First-principles data

PET-MAD-S 1.6 (machine-learned potential) gives orthorhombic LaPdGaAl2 (010) [#44] (8.7 Å thick) a surface energy per unit area of 1.23 J/m^2.
DFT-PBEsol gives orthorhombic CuSn2 (001) [#62] (17.6 Å thick) a surface energy per unit area of 0.49 J/m^2.
DFT (r2SCAN) predicts that the (100) surface of Li2MgTiO4 [I-4m2] (6.0 Å film) has a surface energy per unit area of 0.96 J/m^2.
DFT (r2SCAN) gives rhombohedral CrIr2Pd (11-20) [#166] (6.7 Å thick) a surface energy per unit area of 2.69 J/m^2.
r2SCAN+SOC gives tetragonal Sc4Pd5Ag (110) [#123] (9.3 Å thick) (remark: doubtful: it includes the strain energy of another functional's geometry) a surface energy per unit area of 1.24 J/m^2.
r2SCAN+rVV10 gives tetragonal Pb4SnS5 (100) [#87] (18.6 Å thick) (remark: doubtful: the cells may differ in a second way, such as a distortion that only some of them made, so their differences needn't come from the stated change) a surface energy per unit area of 0.42 J/m^2.
DFT (r2SCAN) gives rhombohedral RuNi2Cu (11-20) [#160] (7.7 Å thick) a surface energy per unit area of 2.24 J/m^2.
hybrid DFT (HSE06) predicts that rhombohedral ordered Ba2Si0.5Ge0.5 (11-20) [#166] (13.9 Å thick) (remark: doubtful: it includes the strain energy of another functional's geometry) has a surface energy per unit area of 0.48 J/m^2.